La2RuP [Amm2] by PBEsol => compression modulus 74 GPa
Cd3Al3Bi3SeS2 [Cm] by PET-OMat-S (machine-learned potential) => compression modulus 39 GPa
ordered ScAuSn0.25Ge0.75 [P-43m, no. 215] by PBEsol => compression modulus 106 GPa
ZrTe4 [P4/mcc, no. 124] by PBEsol => compression modulus 31 GPa
Y3Zn2Si [P4/mmm] by HSE06 => compression modulus 67 GPa
GeSSe [P3m1, no. 156] by rVV10 => compression modulus 39 GPa
Mg2GaGe [R3m, no. 160] by PBEsol => compression modulus 47 GPa
Mg3PI3 [Pm, no. 6] by PET-MAD-S 1.6+D3(BJ) (machine-learned potential) => compression modulus 22 GPa
ordered Sr0.5Ca0.5Bi2O4 [Cm, no. 8] by MACE-MPA-0+D3(BJ) (machine-learned potential) => compression modulus 34 GPa
Ca2SbF [Pmmn, no. 59] by PBEsol => compression modulus 47 GPa
Cu2SrSiSSe3 [P1, no. 1] by MACE-MPA-0 (machine-learned potential) => compression modulus 37 GPa
In3Sc2La [P4/mmm, no. 123] by vdW-DF3-opt1 => compression modulus 66 GPa
Cu2TeI6 [R-3] by HSE06+D3(BJ) => compression modulus 21 GPa
Co2Si2Ge [P-3m1] by SevenNet-0 (machine-learned potential) => compression modulus 138 GPa
AlIn2NP2 [P3m1, no. 156] by HSE06 => compression modulus 90 GPa
Al6Pt4RhCo [I4/mmm, no. 139] by PET-OMat-S (machine-learned potential) => compression modulus 152 GPa